HfTa4Nb3 (space group P4/mmm) by DFT-r2SCAN → formation energy per atom 0.06 eV atom⁻¹
MgAgGa (space group P-6m2) by DFT-r2SCAN → formation energy per atom -0.14 eV atom⁻¹
NbNi2Se3 (space group P2_1/m) by r2SCAN+rVV10 → formation energy per atom -0.63 eV atom⁻¹
Li3Y2NpS6 (space group C2/m) by DFT-r2SCAN → formation energy per atom -2.04 eV atom⁻¹
Na2Ni2PaS4 (space group C2/m) by DFT-r2SCAN → formation energy per atom -1.25 eV atom⁻¹
TiVSb (space group I4/mmm) by DFT-r2SCAN → formation energy per atom -0.42 eV atom⁻¹
Ca3Fe2W2O12 (space group R3m) by r2SCAN+U → formation energy per atom -2.47 eV atom⁻¹
FrYS2 (space group P6_3/mmc) by r2SCAN+rVV10 → formation energy per atom -2.13 eV atom⁻¹
Zr3S (space group I-4) by DFT-r2SCAN → formation energy per atom -0.88 eV atom⁻¹
BiAsO4 (space group Cmcm) by DFT-r2SCAN → formation energy per atom -1.42 eV atom⁻¹ [experiment: BiAsO4 (phase not stated): formation enthalpy = -795.21 kJ/mol (298.15 K)]
FePd6Ga (space group P4/mmm) by DFT-r2SCAN → formation energy per atom -0.30 eV atom⁻¹
C10H8N2S (space group P-1) by r2SCAN+rVV10 → formation energy per atom 0.06 eV atom⁻¹
Li2CeCl6 (space group P-31c) by r2SCAN+rVV10 → formation energy per atom -2.20 eV atom⁻¹
RuRh3 (space group Pm-3m) by DFT-r2SCAN → formation energy per atom 0.04 eV atom⁻¹
K2ScUS4 (space group P2/m) by DFT-r2SCAN → formation energy per atom -1.90 eV atom⁻¹
K3SmHo2Te6 (space group C2/m) by r2SCAN+rVV10 → formation energy per atom -1.66 eV atom⁻¹